DFT results

Calculations on a Hf monovacancy (V_Hf) in monoclinic HfO₂ (P2₁/c, no. 14) (charge +1, spin 1/2, about C1 symmetry) with HSE06 (remark: a lower, rearranged state exists; the state is in doubt) yield a combined contribution of all hafnium atoms to the net spin magnetisation of -0.03 electrons and a combined contribution of all oxygen atoms to the net spin magnetisation of 1.03 electrons.